{"formula": "N diffusion along the Σ7 (321)[-111] symmetric tilt grain boundary in fcc Rh", "xc": "PBEsol", "remark": "the same calculation in r2SCAN missed its lab check", "Q = E_f + Em along [-111] (E_f = 0 if no defect must form) [eV]": 0.73, "Q = E_f + Em along [1-45] (E_f = 0 if no defect must form) [eV]": 0.85, "activation energy in the easiest direction minus the bulk value [eV]": -0.66, "activation enthalpy of s·δ·Dgb relative to volume diffusion, lowest-energy direction [eV]": -1.58}
{"formula": "Cu self-diffusion along the coincidence interface of Cu(001) with TiN(001)", "case": "near-coincidence 13:9 cell, rotated through 33.7°, TiN layer under 1.5% and 1.5% in-plane strain", "xc": "PBEsol", "remark": "the same calculation in r2SCAN missed its lab check; an idealized interface", "Q = E_f + Em along [110] (E_f = 0 if no defect must form) [eV]": 0.71, "Q = E_f + Em along [-110] (E_f = 0 if no defect must form) [eV]": 0.71, "activation energy in the easiest direction minus the bulk value [eV]": -1.36}
{"formula": "self-diffusion of Ir along the fcc Ir Σ5 (310)[001] symmetric tilt grain boundary", "xc": "PBEsol", "remark": "the same calculation in r2SCAN missed its lab check", "Q = E_f + Em along [001] (E_f = 0 if no defect must form) [eV]": 2.19, "Q = E_f + Em along [1-30] (E_f = 0 if no defect must form) [eV]": 2.11, "activation energy in the easiest direction minus the bulk value [eV]": -2.59}
{"formula": "Ni migration along a Σ3 [1-10](111) symmetric tilt boundary of bcc-W", "xc": "r2SCAN", "remark": "this method missed its lab check", "Q = E_f + Em along [1-10] (E_f = 0 if no defect must form) [eV]": 2.74, "Q = E_f + Em along [11-2] (E_f = 0 if no defect must form) [eV]": 2.74, "activation energy in the easiest direction minus the bulk value [eV]": -2.33, "activation enthalpy of s·δ·Dgb relative to volume diffusion, lowest-energy direction [eV]": -4.39}
{"formula": "Ta self-diffusion in bulk bcc Ta", "xc": "PBEsol", "remark": "the same calculation in r2SCAN missed its lab check", "activation energy for diffusion (including any defect formation energy) [eV]": 3.84}
{"formula": "Cl bulk diffusion in Mo (bcc)", "xc": "PBEsol", "remark": "the same calculation in r2SCAN missed its lab check", "activation energy for diffusion (including any defect formation energy) [eV]": 3.16}
{"formula": "sulfur grain-boundary diffusion along the CSL Σ5 (310)[001] symmetric tilt boundary in face-centred cubic silver", "xc": "r2SCAN", "remark": "this method missed its lab check; may depend on the cell's width", "Q = E_f + Em along [1-30] (E_f = 0 if no defect must form) [eV]": 0.84, "activation energy in the easiest direction minus the bulk value [eV]": -0.74, "activation enthalpy of s·δ·Dgb relative to volume diffusion, lowest-energy direction [eV]": -1.30}
{"formula": "O diffusion along the coincidence interface of Rh(111) with Ta-terminated WC-type TaN(0001)", "case": "near-coincidence 16:13 cell, rotated through 13.9°, TaN layer under 1.5% and 1.5% in-plane strain", "xc": "PBEsol", "remark": "the same calculation in r2SCAN missed its lab check; an idealized interface", "Q = E_f + Em along [-101] (E_f = 0 if no defect must form) [eV]": 2.32, "Q = E_f + Em along [1-21] (E_f = 0 if no defect must form) [eV]": 2.32, "activation energy in the easiest direction minus the bulk value [eV]": 0.83, "activation enthalpy of s·δ·Dgb relative to volume diffusion, lowest-energy direction [eV]": -2.81}
{"formula": "Cu diffusion along the (10-12)[1-210] symmetric tilt grain boundary in hcp Ru", "xc": "PBEsol", "remark": "the same calculation in r2SCAN missed its lab check", "Q = E_f + Em along [1-210] (E_f = 0 if no defect must form) [eV]": 3.95, "Q = E_f + Em along [10-1-1] (E_f = 0 if no defect must form) [eV]": 4.17}
{"formula": "Ga diffusion in the Σ9 symmetric tilt grain boundary of fcc Al with (221) boundary plane and [1-10] tilt axis", "xc": "RPBE", "remark": "the same calculation in r2SCAN missed its lab check", "Q = E_f + Em along [1-10] (E_f = 0 if no defect must form) [eV]": 0.68, "Q = E_f + Em along [11-4] (E_f = 0 if no defect must form) [eV]": 0.70, "activation energy in the easiest direction minus the bulk value [eV]": -0.49, "activation enthalpy of s·δ·Dgb relative to volume diffusion, lowest-energy direction [eV]": -0.65}
{"formula": "Co diffusion along the Σ9 (221)[1-10] symmetric tilt grain boundary in fcc Cu", "xc": "PBEsol", "remark": "the same calculation in r2SCAN missed its lab check", "Q = E_f + Em along [1-10] (E_f = 0 if no defect must form) [eV]": 1.16, "Q = E_f + Em along [11-4] (E_f = 0 if no defect must form) [eV]": 1.16, "activation energy in the easiest direction minus the bulk value [eV]": -1.20, "activation enthalpy of s·δ·Dgb relative to volume diffusion, lowest-energy direction [eV]": -1.20}
{"formula": "chromium grain-boundary diffusion along the CSL Σ5 (310)[001] symmetric tilt boundary in face-centred cubic gold", "xc": "PBEsol", "remark": "the same calculation in r2SCAN missed its lab check", "Q = E_f + Em along [1-30] (E_f = 0 if no defect must form) [eV]": 1.25}
{"formula": "Cu self-diffusion along the coincidence interface of Cu(111) with Mo(110)", "case": "10:8 coincidence cell, rotation angle 5.3°, Mo strained by 0.3% and -1.7%", "xc": "RPBE", "remark": "the same calculation in r2SCAN missed its lab check; an idealized interface", "Q = E_f + Em along [-101] (E_f = 0 if no defect must form) [eV]": 1.37, "Q = E_f + Em along [1-21] (E_f = 0 if no defect must form) [eV]": 1.54, "activation energy in the easiest direction minus the bulk value [eV]": -0.32}
{"formula": "Cu self-diffusion along the coincidence interface of Cu(111) with O-terminated α-quartz SiO2(0001)", "case": "matched at 4:1 surface cells, rotated by 0°, SiO2 strained by 2.8% and 2.8%", "xc": "PBEsol", "remark": "the same calculation in r2SCAN missed its lab check; an idealized interface; may depend on the cell's width", "Q = E_f + Em along [-101] (E_f = 0 if no defect must form) [eV]": 0.99, "Q = E_f + Em along [1-21] (E_f = 0 if no defect must form) [eV]": 0.99, "activation energy in the easiest direction minus the bulk value [eV]": -1.08}
{"formula": "O diffusion along the coherent interface of Rh(111) with Ru(0001)", "case": "matched at 1:1 surface cells, rotated by 0°, Ru strained by -0.6% and -0.6%", "xc": "PBEsol", "remark": "the same calculation in r2SCAN missed its lab check; an idealized interface", "Q = E_f + Em along [-101] (E_f = 0 if no defect must form) [eV]": 1.55, "Q = E_f + Em along [1-21] (E_f = 0 if no defect must form) [eV]": 1.55, "activation energy in the easiest direction minus the bulk value [eV]": 0.07, "activation enthalpy of s·δ·Dgb relative to volume diffusion, lowest-energy direction [eV]": -0.18}
{"formula": "GB self-diffusion in hcp Ti (along the (10-12)[1-210] symmetric tilt GB)", "xc": "RPBE", "remark": "the same calculation in r2SCAN missed its lab check; not relaxed in its magnetic state", "Q = E_f + Em along [10-1-1] (E_f = 0 if no defect must form) [eV]": 1.91, "activation energy in the easiest direction minus the bulk value [eV]": -0.93}
{"formula": "Ru self-diffusion along the coincidence interface of Ru(0001) with two sheets of graphene", "case": "13:16 coincidence cell, 13.9° rotation, graphene strained -1% and -1%", "xc": "rev-vdW-DF2", "remark": "the same calculation in r2SCAN missed its lab check; an idealized interface; not relaxed in its magnetic state", "Q = E_f + Em along [2-1-10] (E_f = 0 if no defect must form) [eV]": 3.06, "Q = E_f + Em along [01-10] (E_f = 0 if no defect must form) [eV]": 3.06, "activation energy in the easiest direction minus the bulk value [eV]": -2.20}